{"formula": "reaction Al(dmap)Cl2* → Al(dmap)Cl* + Cl* on Al/Ni-terminated NiAl(110)", "case": "dmap: 1-dimethylamino-2-propoxide", "xc": "harmonic transition-state theory on rev-vdW-DF2", "remark": "this method missed its lab check on barriers; the saddle has no imaginary mode on a rigid slab", "log10 of the site-normalized backward rate constant in s⁻¹ at unit coverages, 300 °C": 13.1, "log10 of the reactive sticking coefficient at 300 °C": 0.0}
{"formula": "the reaction MoCp(CO)2(NO)* → Mo(cyclo[CCHCHCHCH])(CO)2(NO)* + H* on Mo(110)", "xc": "harmonic transition-state theory on rev-vdW-DF2", "remark": "this method missed its lab check on barriers; a ligand is bound by another atom than usual; it probably has a faster way to split", "log10 of the site-normalized backward rate constant in s⁻¹ at unit coverages, 300 °C": -7.5}
{"formula": "surface reaction HCOOH(ads) → CHOH(ads) + O(ads) on Ru(0001) precovered with 1.9 ethylcyclopentadienyl groups per nm²", "case": "simulation cell of 1.59 nm² in the surface plane", "xc": "harmonic transition-state theory on RPBE//rev-vdW-DF2", "remark": "an adsorbed state may be short-lived", "log10 of the site-normalized backward rate constant in s⁻¹ at unit coverages, 300 °C": 4.9}
{"formula": "reaction Sc(Me-amd)Cp2* → ScCp2* + Me-amd* on Al/Sc-terminated Al3Sc(111)", "case": "Me-amd: N,N'-dimethylacetamidinate", "xc": "harmonic transition-state theory on RPBE//rev-vdW-DF2", "remark": "only an estimate, as no saddle converged", "log10 of the site-normalized backward rate constant in s⁻¹ at unit coverages, 300 °C": 8.9, "log10 of the reactive sticking coefficient at 300 °C": -18.3}